{"compound": "RuTi", "system": "slab cut parallel to the (110) plane, about 9 Å thick", "method": "DFT-r2SCAN", "electronic DOS in a window of about ±0.2 eV centered on the Fermi energy [states/eV per atom]": 0.636}
{"compound": "In2AuSb3(0 1 0)", "space_group": "Imm2", "system": "20.9 Å film", "method": "DFT-PBEsol", "electronic DOS in a window of about ±0.2 eV centered on the Fermi energy [states/eV per atom]": 0.518}
{"compound": "BP", "system": "slab cut parallel to the (110) plane, about 10 Å thick, with Sb for the outermost P", "method": "DFT-r2SCAN", "electronic DOS in a window of about ±0.2 eV centered on the Fermi energy [states/eV per atom]": 0.142}
{"compound": "3R-NbSe2", "space_group": "R3m", "method": "DFT (LDA)", "electronic DOS in a window of about ±0.2 eV centered on the Fermi energy [states/eV per atom]": 0.853, "mean Fermi speed [10⁵ m/s]": 2.703}